At the LAK level, a 2D slab of Tl₂O₂ClBr (space group Pmm2) (N = 3 layers) (remark: doubtful) shows an IP of 7.8 eV.
According to r2SCAN meta-GGA, the point defect Li_Zn (site 1 of 2) in MgHgZn₂Te₄ (magnesium mercury zinc telluride) (space group I4̄) (substitution level 1/8) has a calculated largest gap near E_F of 1.429 eV and a calculated electronic gap between occupied and empty levels of 0.000 eV.
At the PET-MAD-S 1.6 (machine-learned potential) level, the neutral point defect V_Ti (site 3 of 4) in Ti₃Se₅ (titanium selenide) (space group P1̄) (Ti-rich case, periodic cell with 32 atoms) shows a formation energy E_f of 3.5 eV.
According to TM, Li₅PbNb₂O₈ (lithium lead niobium oxide) (space group P2) (small pair separation) (remark: doubtful: it includes the strain energy of another functional's geometry) has a pair interaction energy (negative = attractive) of -2.329 eV.
At the r²SCAN+D3(BJ)-ATM level, the point defect Hg_Zn (next to 4 S) in Zn₅S₂Te₃ (space group I4̄m2) (substitution level 1/15) shows a substitutional energy of 1.3 eV.
According to PET-OMat-S (machine-learned potential), YPd2Zn4 (space group P42/mnm) has a volume per atom of 17 A^3/atom.
According to HSE06 hybrid DFT, rhombohedral gallium fluoride has a calculated band-gap energy of 7.5 eV. When GaF3 (R-3c) is measured, the band gap is 9.8 eV.
At the Stillinger-Weber (force field) level, CdHg₄S₂Se₃ (space group Imm2) (remark: without LO-TO splitting) shows a highest optical phonon frequency at Γ of 341 cm^-1.
According to GGA-PBEsol, the point defect Cr_Mn (next to 6 Co and 2 Mn) in Mn₄Co₃ intermetallic (space group R3̄) (substitution level 1/16) (remark: doubtful) has a density of states N(E) averaged over approximately E_F ± 0.4 eV of 0.875 states/eV per atom, an electron spin polarization in an energy window around E_F of 57.25 %, a total spin moment per cell of 50.05 μB and a maximum spin magnetic moment on a single atom of 2.738 μB.
At the OFR2 level, MgLa₂Y intermetallic (space group I4̄m2) shows a density of states N(E) averaged over approximately E_F ± 0.2 eV of 1.465 states/eV per atom and a ⟨v_F⟩ of 2.507 10⁵ m/s.
According to HISS, the (100) surface of CsAlCl₄ (cesium tetrachloroaluminate) (space group Pnma) (d_slab = 11.6 Å) has a calculated band-gap energy of 7.4 eV.
According to r²SCAN+rVV10, Ir substituting for Co in hcp Co (space group P63/mmc) (1 in 36) has a density of states N(E) averaged over approximately E_F ± 0.4 eV of 0.818 states/eV per atom, an electron spin polarization in an energy window around E_F of -66.10 %, a total spin moment per cell of 60.88 μB and a maximum spin magnetic moment on a single atom of 1.834 μB.
At the MS0 level, the (101) surface of Ag₂Cu₃ intermetallic (space group I4/mmm) (d_slab = 8.2 Å) shows an electron work function of 4.3 eV.
At the r2SCAN meta-GGA level, Li₂AlGaSeTe₃ (space group P1) shows a volume per atom of 28 A^3/atom.
According to HSE06 hybrid DFT, the neutral point defect Niᵢ in CaNiCu₄ intermetallic (space group P6̄m2) (36-atom supercell, referenced to the pure elements) (remark: doubtful: it includes the strain energy of another functional's geometry) has a formation energy E_f of 1.7 eV.
According to GGA-PBEsol, MgCd3TeSe3 (space group R3m) has a volume per atom of 29 A^3/atom.